DFT results

reactant adduct V(N(CH3)2)4···CH3 of the gas-phase abstraction leading to V(CH3NCH2)(N(CH3)2)3 + CH4, triplet by ωB97X-D3(BJ) -> entropy difference ΔS vs. free reactants (298 K, 1 bar) -95.6 J/(mol K), sum of Hirshfeld atomic charges Σq over the fragment from reactant 1 0.01 e, sum of atomic spin populations over the first reactant 1.02
product complex of the gas-phase protolysis NbCp(CO)4 + HI → NbI(CO)4 + CpH, singlet by ωB97X-D3(BJ) -> entropy difference ΔS vs. free reactants (298 K, 1 bar) -153.9 J/(mol K), sum of Hirshfeld atomic charges Σq over the fragment from reactant 1 0.23 e
the product complex of the gas-phase protolysis Sc(Me-amd)Cp2 + HI → Sc(Me-amd)CpI + CpH, singlet; Me-amd: N,N'-dimethylacetamidinate by ωB97X-D3(BJ) -> entropy difference ΔS vs. free reactants (298 K, 1 bar) -151.3 J/(mol K), sum of Hirshfeld atomic charges Σq over the fragment from reactant 1 0.24 e
product adduct in the gas-phase ligand-exchange reaction of NbF5 with Ga(CH3)3 to give Nb(CH3)F4 and Ga(CH3)2F, singlet by ωB97X-D3(BJ) -> entropy difference ΔS vs. free reactants (298 K, 1 bar) -166.4 J/(mol K), r_F–Ga (extra reactant–reactant bond) 1.99 Å, MBO(F–Ga) for the additional bond between reactants 1 and 2 0.36, sum of Hirshfeld atomic charges Σq over the fragment from reactant 1 -0.19 e
reactant complex of the gas-phase abstraction Ir(Me-amd)(CO)2 + OH → Ir(CH3NC(CH2)NCH3)(CO)2 + H2O, doublet; Me-amd: N,N'-dimethylacetamidinate by ωB97X-D3(BJ) -> entropy difference ΔS vs. free reactants (298 K, 1 bar) -151.0 J/(mol K), r_Ir–O (extra reactant–reactant bond) 2.12 Å, MBO(Ir–O) for the additional bond between reactants 1 and 2 0.72, sum of Hirshfeld atomic charges Σq over the fragment from reactant 1 0.29 e, sum of atomic spin populations over the first reactant 0.77
reactant complex of the gas-phase insertion MoCp2Cl2 + SiH2 → Mo(SiH2Cl)Cp2Cl, singlet by ωB97X-D3(BJ) -> entropy difference ΔS vs. free reactants (298 K, 1 bar) -162.4 J/(mol K), sum of Hirshfeld atomic charges Σq over the fragment from reactant 1 0.35 e
reactant complex (RC) for the ligand-exchange reaction NbF5 + SiCl(CH3)3 → NbClF4 + SiF(CH3)3 in the gas phase, singlet by ωB97X-D3(BJ) -> entropy difference ΔS vs. free reactants (298 K, 1 bar) -146.0 J/(mol K), sum of Hirshfeld atomic charges Σq over the fragment from reactant 1 -0.21 e
product adduct in the gas-phase ligand-exchange reaction of Ga(CH3)2F with Al(CH3)3 to give Ga(CH3)3 and Al(CH3)2F, singlet by ωB97X-D3(BJ) -> entropy difference ΔS vs. free reactants (298 K, 1 bar) -185.8 J/(mol K), sum of Hirshfeld atomic charges Σq over the fragment from reactant 1 -0.03 e
reactant complex of the gas-phase abstraction Mo((CH3)3CN)2Cl2 + SiCl3 → Mo((CH3)3CN)2Cl + SiCl4, doublet by ωB97X-D3(BJ) -> entropy difference ΔS vs. free reactants (298 K, 1 bar) -180.8 J/(mol K), r_Mo–Si (extra reactant–reactant bond) 2.80 Å, MBO(Mo–Si) for the additional bond between reactants 1 and 2 0.36, r_N–Si (extra reactant–reactant bond) 2.63 Å, MBO(N–Si) for the additional bond between reactants 1 and 2 0.14, sum of Hirshfeld atomic charges Σq over the fragment from reactant 1 0.06 e
reactant complex of the gas-phase reaction Ru(acac)2(CO) + SiH3NHSiH3 → RuH(N(SiH3)2)(acac)2(CO), singlet; second reactant: a molecular model of an imide bridge; surface modeled: silicon nitride; acac: acetylacetonate by ωB97X-D3(BJ) -> entropy difference ΔS vs. free reactants (298 K, 1 bar) -199.1 J/(mol K), sum of Hirshfeld atomic charges Σq over the fragment from reactant 1 -0.09 e
the reactant complex of the gas-phase ligand exchange TaH2F3 + BH3 → TaH3F2 + BH2F, singlet by ωB97X-D3(BJ) -> entropy difference ΔS vs. free reactants (298 K, 1 bar) -158.4 J/(mol K), r_Ta–B (extra reactant–reactant bond) 2.24 Å, MBO(Ta–B) for the additional bond between reactants 1 and 2 0.61, r_Ta–H (extra reactant–reactant bond) 2.05 Å, MBO(Ta–H) for the additional bond between reactants 1 and 2 0.31, r_H–B (extra reactant–reactant bond) 1.25 Å
product complex of the gas-phase protolysis Pt(MeCp)(CH3)3 + CH3CH2OH → Pt(CH3CH2O)(CH3)3 + MeCpH, singlet; MeCpH: 1-methylcyclopentadiene by ωB97X-D3(BJ) -> entropy difference ΔS vs. free reactants (298 K, 1 bar) -182.8 J/(mol K), sum of Hirshfeld atomic charges Σq over the fragment from reactant 1 0.27 e
reactant-side complex (gas-phase oxidative addition, Mo(C6H6)(CO)2 + SiH2Cl2 → Mo(SiH2Cl)(C6H6)Cl(CO)2), singlet by ωB97X-D3(BJ) -> entropy difference ΔS vs. free reactants (298 K, 1 bar) -182.7 J/(mol K), r_Mo–H (extra reactant–reactant bond) 1.72 Å, MBO(Mo–H) for the additional bond between reactants 1 and 2 0.58, sum of Hirshfeld atomic charges Σq over the fragment from reactant 1 0.32 e
reactant complex of the gas-phase abstraction Rh(MeCp)(chd) + F → Rh(cyclo[CH2CHCHCHCHCH])(MeCp) + HF, doublet; chd: 1,3-cyclohexadiene by ωB97X-D3(BJ) -> entropy difference ΔS vs. free reactants (298 K, 1 bar) -107.4 J/(mol K), r_Rh–F (extra reactant–reactant bond) 1.97 Å, MBO(Rh–F) for the additional bond between reactants 1 and 2 0.56, sum of Hirshfeld atomic charges Σq over the fragment from reactant 1 0.37 e, sum of atomic spin populations over the first reactant 0.94
reactant-side complex (gas-phase oxidative addition, CuI + N2H4 → Cu(NH2)2I), singlet by ωB97X-D3(BJ) -> entropy difference ΔS vs. free reactants (298 K, 1 bar) -135.6 J/(mol K), sum of Hirshfeld atomic charges Σq over the fragment from reactant 1 -0.22 e
reactant complex (RC) for the ligand-exchange reaction RuHF4 + BH3 → RuH2F3 + BH2F in the gas phase, quartet by ωB97X-D3(BJ) -> entropy difference ΔS vs. free reactants (298 K, 1 bar) -113.0 J/(mol K), sum of Hirshfeld atomic charges Σq over the fragment from reactant 1 -0.24 e, sum of atomic spin populations over the first reactant 2.09